Calculated properties

At the HSE06 (relaxed in HSE06) level, H interstitial in 1:2:1 (In:Ga:Zn) amorphous In-Ga-Zn oxide (remark: a learned potential made the glass; not checked against measurements; some of its traps are shallow in r2SCAN, and may ionise in a larger cell) shows a standard deviation over sites of the energy as a hydroxyl beside two trapped electrons less that as a hydride (charge -1) of 0.33 eV.
According to r2SCAN, H interstitial in 10:1:1 (In:Ga:Zn) amorphous In-Ga-Zn oxide (remark: a learned potential made the glass; not checked against measurements; some of its traps are shallow in r2SCAN, and may ionise in a larger cell) has a standard deviation over sites of the energy as a hydroxyl beside two trapped electrons less that as a hydride (charge -1) of 0.35 eV.
According to HSE06 (relaxed in HSE06), H at an interstitial site in amorphous In-Ga oxide (In:Ga = 2:1 at. ratio) (remark: a learned potential made the glass; not checked against measurements; some of its traps are shallow in r2SCAN, and may ionise in a larger cell) has a standard deviation over sites of the energy as a hydroxyl beside two trapped electrons less that as a hydride (charge -1) of 0.47 eV.
At the DD-PBE0 level, H at an interstitial site in amorphous In-Zn oxide (In:Zn = 1:5 at. ratio) (remark: a learned potential made the glass; not checked against measurements; some of its traps are shallow in r2SCAN, and may ionise in a larger cell) shows a standard deviation over sites of the energy as a hydroxyl beside two trapped electrons less that as a hydride (charge -1) of 0.38 eV.
According to HISS, interstitial H in amorphous In-Zn oxide (In:Zn = 1:3) (remark: a learned potential made the glass; not checked against measurements; some of its traps are shallow in r2SCAN, and may ionise in a larger cell) has a standard deviation over sites of the energy as a hydroxyl beside two trapped electrons less that as a hydride (charge -1) of 0.50 eV.
At the HSE06 (relaxed in HSE06) level, interstitial H in amorphous Ga-Zn oxide (Ga:Zn = 2:1) (remark: a learned potential made the glass; not checked against measurements; some of its traps are shallow in r2SCAN, and may ionise in a larger cell) shows a standard deviation over sites of the energy as a hydroxyl beside two trapped electrons less that as a hydride (charge -1) of 0.40 eV.
At the r2SCAN level, interstitial H in amorphous In-Ga-Zn oxide (In:Ga:Zn = 2:2:1) (remark: a learned potential made the glass; not checked against measurements; some of its traps are shallow in r2SCAN, and may ionise in a larger cell) shows a standard deviation over sites of the energy as a hydroxyl beside two trapped electrons less that as a hydride (charge -1) of 0.39 eV.
According to r2SCAN, hydrogen interstitial (H_i) in low-density amorphous InGaZnO4, density 5.24 g/cc (remark: a learned potential made the glass; not checked against measurements; some of its traps are shallow in r2SCAN, and may ionise in a larger cell) has a standard deviation over sites of the energy as a hydroxyl beside two trapped electrons less that as a hydride (charge -1) of 0.30 eV.
At the r2SCAN level, H at an interstitial site in a-In2O3 (remark: a learned potential made the glass; not checked against measurements; some of its traps are shallow in r2SCAN, and may ionise in a larger cell) shows a standard deviation over sites of the energy as a hydroxyl beside two trapped electrons less that as a hydride (charge -1) of 0.47 eV.
According to r2SCAN, H interstitial in 2:1:3 (In:Ga:Zn) amorphous In-Ga-Zn oxide (remark: a learned potential made the glass; not checked against measurements; some of its traps are shallow in r2SCAN, and may ionise in a larger cell) has a standard deviation over sites of the energy as a hydroxyl beside two trapped electrons less that as a hydride (charge -1) of 0.44 eV.
At the HISS level, H interstitial in 5:1:3 (In:Ga:Zn) amorphous In-Ga-Zn oxide (remark: a learned potential made the glass; not checked against measurements; some of its traps are shallow in r2SCAN, and may ionise in a larger cell) shows a standard deviation over sites of the energy as a hydroxyl beside two trapped electrons less that as a hydride (charge -1) of 0.35 eV.
According to HSE06, H interstitial in 1:3:2 (In:Ga:Zn) amorphous In-Ga-Zn oxide (remark: a learned potential made the glass; not checked against measurements; some of its traps are shallow in r2SCAN, and may ionise in a larger cell) has a standard deviation over sites of the energy as a hydroxyl beside two trapped electrons less that as a hydride (charge -1) of 0.36 eV.
According to DD-PBE0, H at an interstitial site in amorphous Ga-Zn oxide (Ga:Zn = 1:2 at. ratio) (remark: a learned potential made the glass; not checked against measurements; some of its traps are shallow in r2SCAN, and may ionise in a larger cell) has a standard deviation over sites of the energy as a hydroxyl beside two trapped electrons less that as a hydride (charge -1) of 0.28 eV.
At the DD-PBE0 level, interstitial H in amorphous In-Ga-Zn oxide (In:Ga:Zn = 1:3:6) (remark: a learned potential made the glass; not checked against measurements; some of its traps are shallow in r2SCAN, and may ionise in a larger cell) shows a standard deviation over sites of the energy as a hydroxyl beside two trapped electrons less that as a hydride (charge -1) of 0.44 eV.
At the HISS level, H at an interstitial site in amorphous Ga-Zn oxide (Ga:Zn = 1:5 at. ratio) (remark: a learned potential made the glass; not checked against measurements; some of its traps are shallow in r2SCAN, and may ionise in a larger cell) shows a standard deviation over sites of the energy as a hydroxyl beside two trapped electrons less that as a hydride (charge -1) of 0.28 eV.
At the HSE06 (relaxed in HSE06) level, H interstitial in 1:4:1 (In:Ga:Zn) amorphous In-Ga-Zn oxide (remark: a learned potential made the glass; not checked against measurements; some of its traps are shallow in r2SCAN, and may ionise in a larger cell) shows a standard deviation over sites of the energy as a hydroxyl beside two trapped electrons less that as a hydride (charge -1) of 0.53 eV.